First-principles data

Crystal & Symmetry & Case & Functional & Ionization energy [eV] & experiment \\
\hline
AgIn$_{5}$Se$_{8}$ & P-42m, tetragonal & (001) slab & r2SCAN+rVV10 & 5.69 & - \\
BeS$_{4}$Zn$_{3}$ & I-42m, tetragonal & (102) slab & r2SCAN meta-GGA & 6.44 & - \\
AlPSZn & Pmn2$_{1}$, orthorhombic & (010) slab & r2SCAN meta-GGA & 5.68 & - \\
Cd$_{2}$FeO$_{6}$Sb & P2$_{1}$/c, monoclinic & (111) slab & r2SCAN meta-GGA & 6.11 & - \\
KScGe2O6 & C2/c & (11-1) surface & r2SCAN meta-GGA & 5.79 & - \\
O$_{3}$RaSr$_{2}$ & P-3m1, trigonal & (10-12) slab & r2SCAN meta-GGA & 3.40 & - \\
O$_{4}$Sc$_{2}$Zn spinel & - & (100) slab & r2SCAN meta-GGA & 5.73 & - \\
SbSe$_{3}$Te & P-1, triclinic & (101) slab & r2SCAN+rVV10 & 5.19 & - \\
KBiO2 & C2/c & (010) surface & r2SCAN meta-GGA & 4.02 & - \\
sphalerite-type CdTe & - & (110) slab & r2SCAN+rVV10 & 5.52 & ionisation energy 5.78 eV ((110) face, photothreshold) \\
TeS2 & R-3m & (0001) surface & r2SCAN meta-GGA & 6.21 & - \\
NiO$_{4}$U & Imma, orthorhombic & (001) slab & r2SCAN+U & 6.84 & - \\